DFT results

At the r2SCAN meta-GGA level, tetragonal MnSn$_{4}$Zn (I4/mcm, tetragonal) shows an average volume of manganese atoms by Bader partitioning of 14.4 Å³, an average volume of zinc atoms by Bader partitioning of 17.0 Å³ and an average volume of tin atoms by Bader partitioning of 25.6 Å³.
According to r2SCAN+rVV10, tetragonal I$_{4}$K$_{2}$Yb (I4/mmm, tetragonal) has a first-neighbor distance r(Yb–I) of 3.00 Å and a first-neighbor distance r(K–I) of 3.39 Å.
According to r2SCAN+rVV10, C14H13N3O4S2 (P-1) has a first-neighbor distance r(O–S) of 1.44 Å and a first-neighbor distance r(C–S) of 1.73 Å.
According to r2SCAN meta-GGA, Sr2In12Ga (P4/nbm) has a smallest indium–indium separation d$_{min}$ of 2.82 Å, a first-neighbor distance r(In–Ga) of 2.89 Å and a first-neighbor distance r(Sr–In) of 3.56 Å.
At the r2SCAN meta-GGA level, RuCuZn2 (Fm-3m) shows a color coordinate L* of 75, an a* value of 3, a CIELAB yellow-blue coordinate b* of 2 and a colour coordinate C* (CIELAB) of 3.
According to r2SCAN+rVV10, orthorhombic CuRb$_{2}$Se$_{4}$V (Fddd, orthorhombic) has a calculated energy band gap of 1.20 eV.
At the r2SCAN+rVV10 shifted to the HSE06 gap level, monoclinic Br$_{3}$HTl$_{2}$ (C2/c, monoclinic) shows a direct absorption edge (α = 1 μm⁻¹) of 3.45 eV, a calculated absorption onset energy minus bandgap of 0.14 eV, a direct absorption edge (α = 10 μm⁻¹) of 4.12 eV, a direct optical absorption coefficient α at λ = 589 nm of 0.00 per μm and a maximum theoretical PV efficiency for a 0.5-micrometer-thick absorber (direct absorption only) of 1.5 %.
According to r2SCAN meta-GGA, α-AlCe$_{3}$ has a Re(ε) at 633 nm of -6.3 and an imaginary permittivity ε″ at 633 nm of 29.